Calculated properties

InGaZnO4 quenched into the amorphous state at 270 K ps⁻¹, Zn atom (bonded to 5 O; 2.51 Å from the defect) at interstitial H (charge +1; as a hydroxyl; nearest metals Zn at 2.4 Å, Zn at 2.5 Å, Zn at 2.6 Å, Ga at 2.6 Å and In at 2.6 Å) / r2SCAN meta-GGA (remark: not checked against measurements; a learned potential made the glass; without the cell's charged background, about 0.2 eV higher per unit of positive charge; with the core hole its sign may differ) / ΔE_B(Zn 1s, initial state) with respect to the pristine-film Zn average -0.06 eV / initial-state Zn 1s core-level binding energy shift relative to the same atom in the defect-free structure 0.29 eV